Simulation summary

* C3 Nb2 Si2 Ta2 (P6_3/mmc): r2SCAN mean surface energy of the equilibrium morphology 1.49 J/m², proportion of the equilibrium particle surface occupied by the dominant facet type 64 %, flatness of the Wulff construction 1.04, Wulff shape elongation 1, sphericity (Wulff construction) 0.84, formation energy of a 5 nm nanoparticle -0.331 eV per atom
* H3 N2 Sc3 (R-3m): r2SCAN compression modulus 174 GPa
* Cl1 H2 In2 N1 O2 (P2_1), (100)-oriented surface: HSE06, as a correction to r2SCAN+rVV10 IP_HSE06 8.39 eV, electron affinity χ of the lowest-energy surface calculated with HSE06 5.62 eV
* Be1 Mg1 P4 Si2 (I-4), (102)-oriented surface: r2SCAN surface formation energy 0.98 J/m²
* Mg2 Pt2 Rh1 (I4/mmm), (112)-oriented surface: PBEsol surface formation energy 1.77 J/m²
* 2H-silicon carbide (P6_3mc): r2SCAN, without spin-orbit coupling, over all directions conduction-band effective mass 0.36 m_0 [measured: SiC (phase not stated): electron mass 0.6 m_e]
* C3 Sn1 Ti4 (P6_3/mmc): r2SCAN volume 12.5 Å3/atom
* O6 Si2 Ti1 (C2/c): r2SCAN compression modulus 19 GPa
* O12 Pb4 Rb7 (P-1): r2SCAN volume 21.6 Å3/atom
* Cr3 N4 (P-3m1): r2SCAN mass density 5.86 g cm⁻³, formation energy ΔE_cp relative to the most competing phases 198 meV atom⁻¹, E_coh 4.77 eV per atom, total DOS at the Fermi energy 0.34 per eV per atom
* ZnGe2I6 (P-3m1): r2SCAN volume 36.3 Å3/atom
* Ga2 Ta1 Zn1 (Cmmm): r2SCAN compression modulus 141 GPa
* C16 Hf15 Mo1 (R-3m), dilute Mo dopant: r2SCAN dissolution energy of the dopant 0.09 eV, enthalpy of solution of the dopant at saturation 0.48 eV, volume change per dopant atom -5.6 Å^3, dopant–vacancy binding energy 0.45 eV
* Pd19Tl5 (P4/mmm), (116) surface: RPBE DFT-RPBE adsorption energy E_ads of H -0.47 eV, RPBE adsorption energy of OH 0.76 eV, H adsorption energy minus OH adsorption energy (RPBE) -1.24 eV
* Co3 N4 Si1 (Pmn2_1), (010)-oriented surface, slab: large: r2SCAN meta-GGA (r2SCAN) adsorption energy for *F -0.42 eV
* Cl6 Cu1 Ru2 (Cm): r2SCAN (remark: the magnetic order is undecided) net magnetization 0.00 μB/atom
* Li2Sr3Al2ON4 (P21/c): HSE06 calculated E_g (direct) 3.46 eV
* orthorhombic beryllium silicon nitride (Pna2_1), Cu_i defect: the study of a defect (r2SCAN, against HSE06's band edges, with one trapped carrier's self-interaction removed) formation energy of the defect with the Fermi level at mid-gap, under growth conditions that favour it 6.16 eV, formation energy of interstitial Cu at mid-gap, referenced to elemental Cu 6.16 eV
* In1 O6 Tl3 (R3): HSE06 formation enthalpy -0.82 eV per atom
* molybdenite (molybdenum(IV) sulfide) (P6_3/mmc): r2SCAN+D4 Wulff shape elongation 1, flatness of the Wulff construction 8.8, proportion of the equilibrium particle surface occupied by the dominant facet type 82 %, mean surface energy of the equilibrium morphology 0.43 J/m²
* Sc2 Se4 Sn1 (Pnma): r2SCAN+rVV10 compression modulus 55 GPa
* MgCd2Se3 (Imm2): HSE06 calculated E_g (direct) 2.16 eV
* InAlSbAs (R3m): r2SCAN+rVV10 net magnetization 0.00 μB/atom
* NaMgZnBeScSe5 (R3m): HSE06 calculated electronic band gap 2.40 eV
* LaZr2N3 (Immm): PBEsol net magnetization 0.00 μB/atom
* Ag7 F4 Pd1 (P2/m): r2SCAN, with the LDA for the positron defect-free positron lifetime τ_bulk 134 ps
* Al4 Hf6 N13 Na2 Rb1 (P-3m1): r2SCAN+rVV10 compression modulus 161 GPa
* Ba3 In2 O4 Y1 (P2_1/m): r2SCAN mass density 5.78 g cm⁻³, formation energy ΔE_cp relative to the most competing phases 60 meV atom⁻¹, E_coh 5.07 eV per atom, total DOS at the Fermi energy 0.06 per eV per atom
* As6 Na2 Si7 (C2/m): r2SCAN+rVV10 volume 22.8 Å3/atom
* C8 Sn2 Ti7 V2 (P-3m1): r2SCAN volume 11.6 Å3/atom
* Mg1 N3 Rb1 W1 (Cmcm), (101)-oriented surface: r2SCAN+rVV10 surface formation energy 1.05 J/m²
* CuInPb2 (P4/nmm), (001) surface: r2SCAN meta-GGA (r2SCAN) adsorption energy for *H 0.65 eV